Simulation summary

| Formula | Space group | System | Theory | Result |
|---|---|---|---|---|
| rhombohedral Hf2Ti2CN3 | No. 160 | - | SCAN | density of states within about 0.4 eV of the Fermi energy 0.333 states/eV per atom |
| cubic Hf4CN3 | No. 221 | - | PBE | transverse wave speed cT in a polycrystalline solid 3.571 km/s; Debye temperature from elastic constants 515.1 K |
| spinel ZnNi2O4 | - | - | WC | density of states within about 0.4 eV of the Fermi energy 0.516 states/eV per atom; spin polarization near EF 86.12 %; max. atomic spin moment ms 0.767 μ_B |
| trigonal Ga2AlN3 | No. 156 | (11-20) face, t_film = 4.7 Å | PBEsol | valence band maximum below the vacuum level 5.49 eV |
| ilmenite-type CoTiO3 | - | - | PBE | magnetic moment 0.60 μB per atom |
| monoclinic Hf2Ta3NbC6 | No. 6 | - | r2SCAN+SOC | density of states within about 0.4 eV of the Fermi energy 0.269 states/eV per atom |
| Ga3AlN4 | Pm | Mn substituting for Al, 1 in 4 | PBEsol | net spin magnetic moment per cell 4 μ_B; max. atomic spin moment ms 3.422 μ_B |
| trigonal Zn2SSe | No. 156 | neutral Zn vacancy defect (Vac_Zn) (site 4 of 6), 48-atom host supercell, chemical potentials taken from the elemental phases | MACE-MPA-0 (machine-learned potential) | E_f 2.90 eV |